Task: estimate the r2SCAN result for ScTi2Ni4Ge4 (Immm).
Answer: plasma frequency 2.25 eV, rms Fermi velocity 1.93 ×10⁵ m/s, resistivity times mean free path 23.3 ×10⁻¹⁶ Ω m², lowest plasma frequency 1.75 eV, highest plasma frequency 2.46 eV and resistivity times mean free path along best axis 20.3 ×10⁻¹⁶ Ω m²

Task: estimate the r2SCAN result for C5 Ni1 Ti7 (Cmcm).
Answer: plasma frequency 2.64 eV, rms Fermi velocity 3.29 ×10⁵ m/s, resistivity times mean free path 24.9 ×10⁻¹⁶ Ω m², lowest plasma frequency 1.23 eV, highest plasma frequency 3.82 eV and resistivity times mean free path along best axis 12.3 ×10⁻¹⁶ Ω m²

Task: estimate the r2SCAN result for As2 Pb1 Zn2 (P-3m1).
Answer: plasma frequency 1.28 eV, rms Fermi velocity 5.16 ×10⁵ m/s, resistivity times mean free path 165 ×10⁻¹⁶ Ω m², lowest plasma frequency 1.18 eV, highest plasma frequency 1.47 eV and resistivity times mean free path along best axis 128 ×10⁻¹⁶ Ω m²

Q: What does r2SCAN give for MnSb3 (Pnma)?
A: The plasma frequency is 2.63 eV, the rms Fermi velocity is 4.56 ×10⁵ m/s, the resistivity times mean free path is 34.7 ×10⁻¹⁶ Ω m², the lowest plasma frequency is 2.33 eV, the highest plasma frequency is 3.00 eV and the resistivity times mean free path along best axis is 27.6 ×10⁻¹⁶ Ω m².

Task: estimate the r2SCAN result for H2 Sn1 Ti3 (Ama2).
Answer: plasma frequency 2.79 eV, rms Fermi velocity 2.60 ×10⁵ m/s, resistivity times mean free path 17.7 ×10⁻¹⁶ Ω m², lowest plasma frequency 2.69 eV, highest plasma frequency 2.87 eV and resistivity times mean free path along best axis 17.1 ×10⁻¹⁶ Ω m²

Task: estimate the r2SCAN+rVV10 result for Cs2CuMnSe4 (Fddd).
Answer: plasma frequency 0.31 eV, rms Fermi velocity 1.48 ×10⁵ m/s, resistivity times mean free path 843 ×10⁻¹⁶ Ω m², lowest plasma frequency 0.21 eV, highest plasma frequency 0.39 eV and resistivity times mean free path along best axis 616 ×10⁻¹⁶ Ω m²

Task: estimate the r2SCAN result for Mg2Ni3In (P63/mmc).
Answer: plasma frequency 4.49 eV, rms Fermi velocity 4.60 ×10⁵ m/s, resistivity times mean free path 11.7 ×10⁻¹⁶ Ω m², lowest plasma frequency 3.63 eV, highest plasma frequency 5.84 eV and resistivity times mean free path along best axis 6.92 ×10⁻¹⁶ Ω m²

Q: What does r2SCAN give for Cu1 Ni3 Y4 (Pmm2)?
A: The plasma frequency is 4.00 eV, the rms Fermi velocity is 4.23 ×10⁵ m/s, the resistivity times mean free path is 14.0 ×10⁻¹⁶ Ω m², the lowest plasma frequency is 2.55 eV, the highest plasma frequency is 4.95 eV and the resistivity times mean free path along best axis is 9.34 ×10⁻¹⁶ Ω m².